Q: What does rev-vdW-DF2//r2SCAN+rVV10 give for the removal of one surface atom as SiI(g) on (2×1) Si(100) with H on every dimer atom, one each, after 3.4 nm⁻² of the H is displaced by I (1.18 nm² cell) (remark: not checked against measurements; an upper bound)?
A: The removal energy (at the easiest site found, with any ligands taken from the surface) is 6.01 eV.

Q: What does RPBE//r2SCAN+rVV10 give for the removal of one surface atom as CuF(g) on copper (110) surface, bare before adsorption, with 22.3 × 10¹⁴ F atoms/cm² adsorbed (0.72 nm² cell) (remark: not checked against measurements; a rebuilt layer, which a real surface needn't reach; an upper bound)?
A: The removal energy (at the easiest site found, with any ligands taken from the surface) is 1.34 eV.

Task: estimate the RPBE//r2SCAN+rVV10 result for the removal of one surface atom as AlBr3(g) on aluminum (111) surface, bare before adsorption, with 3.6 × 10¹⁴ Br atoms/cm² adsorbed (0.83 nm² cell) (remark: not checked against measurements; an upper bound).
Answer: removal energy (at the easiest site found, with any ligands taken from the surface) 0.50 eV